Calculated properties

According to PBE0-D3(BJ)/SMD//B3LYP-D4, the aqueous cleavage of the Si-H bond of Si-H at a corner of a ten-atom cage cut from silicon and capped with H, as on a (111) face (a cluster model of silicon) by HF2⁻ with NH4⁺ (3 extra explicit H2O, [preassociated etchant] = 1 M, direct route, no adduct) (remark: this method missed its lab check) has a ΔG‡ at 25 °C (maximum rise in G from the reactants or any prior minimum) of 120.2 kJ mol⁻¹ and a lg(k/s⁻¹) per bond from Eyring theory at 25 °C and c(preassociated etchant) = 1 mol/L of -8.3.
According to ωB97M-V/C-PCM//B3LYP-D4, the aqueous cleavage of the Si-C bond of Si(OH)2-CH2 in the ring Si(OH)2CH2(SiH2CH2) (a cluster model of SiC or SiCO) by acid hydrolysis with H3O⁺ (direct mechanism with no adduct intermediate, 3 additional explicit waters, etchant concentration 1 mol/L) (remark: this method missed its lab check; probably too high, as the hydronium must stay beside the bond) has a ΔG‡ at 25 °C (maximum rise in G from the reactants or any prior minimum) of 111.8 kJ mol⁻¹ and a lg(k/s⁻¹) per bond from Eyring theory at 25 °C and c(etchant) = 1 mol/L of -6.8.
At the PBE0-D3(BJ)/SMD//B3LYP-D4 level, the aqueous oxidation of the Ge-H bond of GeH2(SiH3)-H (a cluster model of SiGe) by H2O2 with F⁻ (3 further explicit waters, etchant at 1 mol/L, its parts already together, one-step oxidation) (remark: this method missed its lab check; B3LYP-D4 and ωB97M-V disagree, so the saddle may be misplaced; ωB97M-V's barriers for Ge and SiGe are far above those from measured etch rates) shows a ΔG‡ at 25 °C (maximum rise in G from the reactants or any prior minimum) of 132.5 kJ mol⁻¹ and a lg(k/s⁻¹) per bond from Eyring theory at 25 °C and c(preassociated etchant) = 1 mol/L of -10.4.
At the r2SCAN-D4/SMD//B3LYP-D4 level, aqueous etching of the Si–O linkage of the cluster Si(OH)3-OC2H5, a model of deposited SiO2, by H3PO4 (extra explicit waters: 3, etchant: 1 M, mechanism: associative, path: alternative to the lowest found) (remark: this method missed its lab check) shows a ΔG‡ at 25 °C (maximum rise in G from the reactants or any prior minimum) of 53.4 kJ mol⁻¹.
At the ωB97M-V/SMD//B3LYP-D4 level, the aqueous cleavage of the Si-H bond of Si-H on the dimer of a nine-atom cage cut from Si(100) and capped with H (a cluster model of silicon) by F⁻ with NH4⁺ (direct reaction with 1 molar preassociated etchant, no adduct formed, 3 added explicit waters, not the lowest path identified) (remark: this method missed its lab check) shows a ΔG‡ at 25 °C (maximum rise in G from the reactants or any prior minimum) of 128.8 kJ mol⁻¹.
According to ωB97M-V/C-PCM//B3LYP-D4, the cleavage of the Si–H bond in SiH(SiH3)(OH)-H (Si cluster model) by aqueous OH⁻ (explicit solvation by 3 further H2O, 1 mol dm⁻³ etchant, by an associative mechanism) (remark: this method missed its lab check) has a ΔG‡ at 25 °C (maximum rise in G from the reactants or any prior minimum) of 51.0 kJ mol⁻¹ and a lg(k/s⁻¹) per bond from Eyring theory at 25 °C and c(etchant) = 1 mol/L of 3.9.
According to PBE0-D3(BJ)/SMD//B3LYP-D4, the aqueous cleavage of the Si-O bond of SiF-O at a corner of the cube Si8O12, whose other corners bear H (a cluster model of SiO2) by HF2⁻ (explicit solvation by 3 further H2O, 1 mol dm⁻³ etchant, by an associative mechanism) (remark: this method missed its lab check) has a ΔG‡ at 25 °C (maximum rise in G from the reactants or any prior minimum) of 58.6 kJ mol⁻¹ and a lg(k/s⁻¹) per bond from Eyring theory at 25 °C and c(etchant) = 1 mol/L of 2.5.
According to PBE0-D3(BJ)/SMD//B3LYP-D4, the aqueous cleavage of the In-N bond of InCl2(H2O)-NHIn(OH)2(H2O) (a cluster model of InN) by F⁻ (3 further explicit waters, etchant at 1 mol/L, a path on which the metal first binds the new group) (remark: this method missed its lab check; the metal has fewer neighbors than in many solids, so may react far more easily than its film; the metal may hold too few waters; ωB97M-V's barriers on metals are below measured ones; forms with a further bridge, which can be much lower, were left out) has a ΔG‡ at 25 °C (maximum rise in G from the reactants or any prior minimum) of 68.8 kJ mol⁻¹ and a lg(k/s⁻¹) per bond from Eyring theory at 25 °C and c(etchant) = 1 mol/L of 0.7.
According to r2SCAN-D4/SMD//B3LYP-D4, the aqueous cleavage of the B-O bond of B(OH)F-OSi(OH)3 (a cluster model of borosilicate glass) by two HF (3 further explicit waters, etchant at 1 mol/L, its parts already together, associative path) (remark: this method missed its lab check; rough, as its top isn't a saddle; a lower path may exist) has a ΔG‡ at 25 °C (maximum rise in G from the reactants or any prior minimum) of 45.2 kJ mol⁻¹ and a lg(k/s⁻¹) per bond from Eyring theory at 25 °C and c(preassociated etchant) = 1 mol/L of 4.9.
According to LC-ωPBE-D3(BJ)/SMD//B3LYP-D4, the aqueous cleavage of the Si-Ge bond of Si(GeH3)3-GeH3 (a cluster model of SiGe) by HF2⁻ with NH4⁺ (3 further explicit waters, etchant at 1 mol/L, its parts already together, direct path with no adduct) (remark: this method missed its lab check; ωB97M-V's barriers for Ge and SiGe are far above those from measured etch rates) has a ΔG‡ at 25 °C (maximum rise in G from the reactants or any prior minimum) of 130.9 kJ mol⁻¹ and a lg(k/s⁻¹) per bond from Eyring theory at 25 °C and c(preassociated etchant) = 1 mol/L of -10.1.
At the r2SCAN-D4/SMD//B3LYP-D4 level, low-k OSG Si-O scission by 2 HF (aqueous, cluster model Si(CH3)(OH)2-OSi(OH)3) (3 extra explicit H2O, [preassociated etchant] = 1 M, associative mechanism) (remark: this method missed its lab check) shows a ΔG‡ at 25 °C (maximum rise in G from the reactants or any prior minimum) of 62.9 kJ mol⁻¹ and a lg(k/s⁻¹) per bond from Eyring theory at 25 °C and c(preassociated etchant) = 1 mol/L of 1.8.
At the ωB97M-V/SMD//B3LYP-D4 level, the aqueous cleavage of the Hf-O bond of Hf(OH)F2-OHf(OH)3 (a cluster model of HfO2) by HCl (3 further explicit waters, etchant at 1 mol/L, its parts already together, a path on which the metal first binds the new group) (remark: this method missed its lab check; the metal has fewer neighbors than in many solids, so may react far more easily than its film; the metal may hold too few waters; ωB97M-V's barriers on metals are below measured ones; forms with a further bridge, which can be much lower, were left out) shows a ΔG‡ at 25 °C (maximum rise in G from the reactants or any prior minimum) of 67.8 kJ mol⁻¹ and a lg(k/s⁻¹) per bond from Eyring theory at 25 °C and c(preassociated etchant) = 1 mol/L of 0.9.
At the ωB97M-V/C-PCM//B3LYP-D4 level, the Si-C bond scission of Si(OH)3-CH2F by water in aqueous solution (cluster model of an as-made or plasma-exposed low-k film) (in neat water with 3 additional explicit waters, associative route) (remark: this method missed its lab check) shows a ΔG‡ at 25 °C (maximum rise in G from the reactants or any prior minimum) of 181.8 kJ mol⁻¹ and a log10 of the reaction rate per bond in 1/s from the Eyring equation for pure water at 25 °C of -19.1.
According to ωB97M-V/SMD//B3LYP-D4, Ti–N bond cleavage in Ti(OH)3-NHTi(OH)3 (a cluster model of an oxidized titanium nitride surface) by NH3 in aqueous solution (pathway with the entering group first bound to the metal, at 1 M etchant with 3 more explicit waters) (remark: this method missed its lab check; the metal has fewer neighbors than in many solids, so may react far more easily than its film; the metal may hold too few waters; ωB97M-V's barriers on metals are below measured ones; forms with a further bridge, which can be much lower, were left out) has a ΔG‡ at 25 °C (maximum rise in G from the reactants or any prior minimum) of 24.8 kJ mol⁻¹ and a lg(k/s⁻¹) per bond from Eyring theory at 25 °C and c(etchant) = 1 mol/L of 8.4.
At the ωB97M-V/SMD//B3LYP-D4 level, the aqueous cleavage of the Ge-Si bond of Ge(OH)F2-SiH3 (a cluster model of SiGe) by HF (3 further explicit waters, etchant at 1 mol/L, an alternative to the lowest path found, associative path) (remark: this method missed its lab check; ωB97M-V's barriers for Ge and SiGe are far above those from measured etch rates) shows a ΔG‡ at 25 °C (maximum rise in G from the reactants or any prior minimum) of 197.1 kJ mol⁻¹.
At the DLPNO-CCSD(T)/CBS//B3LYP-D4 plus ωB97M-V/SMD solvation level, the solution-phase oxidation by HO2⁻ of the Si–Si linkage in SiH2(SiH3)–SiH3 (a cluster mimicking silicon, with water as solvent) (1 further explicit water, etchant at 1 mol/L, an alternative to the lowest path found, multistep oxidation) (remark: this method missed its lab check; with so few waters the barrier may be far off) shows a ΔG‡ at 25 °C (maximum rise in G from the reactants or any prior minimum) of 35.2 kJ mol⁻¹.
At the r2SCAN-D4/SMD//B3LYP-D4 level, the wet-etch step in which aqueous F⁻ breaks the Ta-O bond of the Ta2O5 cluster model TaO(OH)2-OTaO(OH)2 (pathway with the entering group first bound to the metal, at 1 M etchant with 4 more explicit waters) (remark: this method missed its lab check; the metal has fewer neighbors than in many solids, so may react far more easily than its film; the metal may hold too few waters; ωB97M-V's barriers on metals are below measured ones; forms with a further bridge, which can be much lower, were left out) shows a ΔG‡ at 25 °C (maximum rise in G from the reactants or any prior minimum) of 55.4 kJ mol⁻¹ and a lg(k/s⁻¹) per bond from Eyring theory at 25 °C and c(etchant) = 1 mol/L of 3.1.
According to r2SCAN-D4/SMD//B3LYP-D4, the aqueous cleavage of the Ge-O bond of GeF3-OSi(OH)3 (a cluster model of a silicate of Ge) by OH⁻ (3 further explicit waters, etchant at 1 mol/L, an alternative to the lowest path found, associative path) (remark: this method missed its lab check; rough, as a constrained structure stands in for a saddle) has a ΔG‡ at 25 °C (maximum rise in G from the reactants or any prior minimum) of 30.7 kJ mol⁻¹.
At the r2SCAN-D4/SMD//B3LYP-D4 level, the cleavage of the Si–Si bond in the Si cluster model SiF3-SiH2F by HF in water (extra explicit waters: 3, etchant: 1 M, mechanism: associative, path: alternative to the lowest found) (remark: this method missed its lab check) shows a ΔG‡ at 25 °C (maximum rise in G from the reactants or any prior minimum) of 103.8 kJ mol⁻¹.
According to ωB97M-V/C-PCM//B3LYP-D4, Si–N bond rupture upon H3PO4 attack on the silicon nitride model compound SiF3-NHSiH3 in aqueous media (without additional explicit water molecules, etchant 1 mol L⁻¹, associative route) (remark: this method missed its lab check; ωB97M-V's Si-N barriers are far below those from measured etch rates) has a ΔG‡ at 25 °C (maximum rise in G from the reactants or any prior minimum) of 36.4 kJ mol⁻¹ and a lg(k/s⁻¹) per bond from Eyring theory at 25 °C and c(etchant) = 1 mol/L of 6.4.
At the ωB97M-V/SMD//B3LYP-D4 level, the aqueous cleavage of the Si-O bond of Si(OH)2F-OSi(OH)3 (a cluster model of SiO2) by water (helped by HF) (3 further explicit waters, etchant at 1 mol/L, an alternative to the lowest path found, associative path) (remark: this method missed its lab check) shows a ΔG‡ at 25 °C (maximum rise in G from the reactants or any prior minimum) of 62.1 kJ mol⁻¹.
At the ωB97M-V/SMD//B3LYP-D4 level, the aqueous oxidation of the Si-H bond of Si(CH3)3-H (a cluster model of hydrogen-rich SiC or SiCO) by H2O2 (3 further explicit waters, etchant at 1 mol/L, one-step oxidation) (remark: this method missed its lab check; B3LYP-D4 and ωB97M-V disagree, so the saddle may be misplaced; probably too high, as this functional overestimates saddles with a long O-O bond) shows a ΔG‡ at 25 °C (maximum rise in G from the reactants or any prior minimum) of 165.0 kJ mol⁻¹, a lg(k/s⁻¹) per bond from Eyring theory at 25 °C and c(etchant) = 1 mol/L of -16.1 and a log k2 (Eyring, per bond, k2 in M⁻¹ s⁻¹, 25 °C, infinite dilution) of -16.1.
According to ωB97M-V/SMD//B3LYP-D4, H2O2 oxidation of the Si-Si bond in SiH3-SiH3, a cluster model of silicon, in water (6 further explicit waters, etchant at 1 mol/L, a second alternative to the lowest path found, multistep oxidation) (remark: this method missed its lab check) has a ΔG‡ at 25 °C (maximum rise in G from the reactants or any prior minimum) of 132.7 kJ mol⁻¹.
At the DLPNO-CCSD(T)/CBS//B3LYP-D4 plus ωB97M-V/SMD solvation level, aqueous-phase Ti–N bond scission by F⁻ in the model cluster TiF3-NH2 for the oxidised surface of titanium nitride (pathway with the entering group first bound to the metal, at 1 M etchant with 3 more explicit waters) (remark: this method missed its lab check; the metal has fewer neighbors than in many solids, so may react far more easily than its film; the metal may hold too few waters; ωB97M-V's barriers on metals are below measured ones) shows a ΔG‡ at 25 °C (maximum rise in G from the reactants or any prior minimum) of 58.4 kJ mol⁻¹ and a lg(k/s⁻¹) per bond from Eyring theory at 25 °C and c(etchant) = 1 mol/L of 2.6.
At the PBE0-D3(BJ)/SMD//B3LYP-D4 level, the aqueous cleavage of the Si-N bond of SiF3-N(CH3)2 (a cluster model of SiCN) by acid hydrolysis with H3O⁺ (3 further explicit waters, etchant at 1 mol/L, an alternative to the lowest path found, associative path) (remark: this method missed its lab check; ωB97M-V's Si-N barriers are far below those from measured etch rates) shows a ΔG‡ at 25 °C (maximum rise in G from the reactants or any prior minimum) of 51.6 kJ mol⁻¹.
At the r2SCAN-D4/SMD//B3LYP-D4 level, the aqueous cleavage of the Al-N bond of AlF2(H2O)-NHAl(OH)2(H2O) (a cluster model of AlN) by OH⁻ (3 further explicit waters, etchant at 1 mol/L, hydrolysis) (remark: this method missed its lab check; the metal has fewer neighbors than in many solids, so may react far more easily than its film; the metal may hold too few waters; ωB97M-V's barriers on metals are below measured ones; forms with a further bridge, which can be much lower, were left out) shows a ΔG‡ at 25 °C (maximum rise in G from the reactants or any prior minimum) of 39.2 kJ mol⁻¹ and a lg(k/s⁻¹) per bond from Eyring theory at 25 °C and c(etchant) = 1 mol/L of 5.9.
At the ωB97M-V/C-PCM//B3LYP-D4 level, the aqueous PAA oxidation of the Si-C bond of Si(OH)2F-CH2SiH3, cluster model of SiC or SiCO (with 3 more explicit water molecules and 1 mol dm⁻³ etchant, oxidation in more than one step, not the most favourable route found) (remark: this method missed its lab check; probably too high, as this functional overestimates saddles with a long O-O bond) shows a ΔG‡ at 25 °C (maximum rise in G from the reactants or any prior minimum) of 161.4 kJ mol⁻¹.
At the ωB97M-V/C-PCM//B3LYP-D4 level, the aqueous cleavage of the Si-O bond of Si(OSiH3)3-OSiH3 (a cluster model of SiO2) by HO2⁻ (keeping its O-O bond) (3 further explicit waters, etchant at 1 mol/L, associative path) (remark: this method missed its lab check) shows a ΔG‡ at 25 °C (maximum rise in G from the reactants or any prior minimum) of 52.2 kJ mol⁻¹ and a lg(k/s⁻¹) per bond from Eyring theory at 25 °C and c(etchant) = 1 mol/L of 3.6.
According to ωB97M-V/SMD//B3LYP-D4, the cleavage of the Si–Si bond in the Si cluster model SiF3-SiH2SiH3 by aqueous F⁻ (explicit solvation by 3 further H2O, 1 mol dm⁻³ etchant, by an associative mechanism) (remark: this method missed its lab check) has a ΔG‡ at 25 °C (maximum rise in G from the reactants or any prior minimum) of 68.6 kJ mol⁻¹, a lg(k/s⁻¹) per bond from Eyring theory at 25 °C and c(etchant) = 1 mol/L of 0.8 and a log k2 (Eyring, per bond, k2 in M⁻¹ s⁻¹, 25 °C, infinite dilution) of 5.7.
At the ωB97M-V/SMD//B3LYP-D4 level, OH⁻ attack on a Zr(OH)3-OZr(OH)3 cluster representing ZrO2 with Zr–O bond rupture in aqueous medium (3 extra explicit H2O, [etchant] = 1 M, hydrolysis pathway) (remark: this method missed its lab check; the metal has fewer neighbors than in many solids, so may react far more easily than its film; the metal may hold too few waters; ωB97M-V's barriers on metals are below measured ones; forms with a further bridge, which can be much lower, were left out) shows a ΔG‡ at 25 °C (maximum rise in G from the reactants or any prior minimum) of 47.3 kJ mol⁻¹ and a lg(k/s⁻¹) per bond from Eyring theory at 25 °C and c(etchant) = 1 mol/L of 4.5.
At the ωB97M-V/SMD//B3LYP-D4 level, the aqueous cleavage of the Si-O bond of Si(OH)3-OSiH3 (a cluster model of SiO2) by OH⁻ (6 further explicit waters, etchant at 1 mol/L, associative path) (remark: this method missed its lab check) shows a ΔG‡ at 25 °C (maximum rise in G from the reactants or any prior minimum) of 55.9 kJ mol⁻¹, a lg(k/s⁻¹) per bond from Eyring theory at 25 °C and c(etchant) = 1 mol/L of 3.0 and a log k2 (Eyring, per bond, k2 in M⁻¹ s⁻¹, 25 °C, infinite dilution) of 6.5.
According to PBE0-D3(BJ)/SMD//B3LYP-D4, aqueous-phase hydrolytic cleavage of the Si–F bond of Si(OH)3-F with H3O⁺ as the acid (extra explicit waters: 6, etchant: 1 M, mechanism: associative, path: alternative to the lowest found) (remark: this method missed its lab check; probably too high, as the hydronium must stay beside the bond) has a ΔG‡ at 25 °C (maximum rise in G from the reactants or any prior minimum) of 81.8 kJ mol⁻¹.